Calculated properties

## tetragonal AuCoP (space group No. 129)
DFT (r2SCAN) results
softest optical mode frequency at q = 0 (negative if unstable): 27.76 cm^-1